First-principles data

Q: What does r2SCAN shifted to the HSE06 gap give for Na2CdSnO4 in P2/m, monoclinic?
A: The refractive index approximately perpendicular to (001) at a wavelength of 589 nm is 1.85, the real part of the refractive index for E ∥ b at 589 nm is 1.93 and the n(589 nm) at 5° from the a axis is 1.94.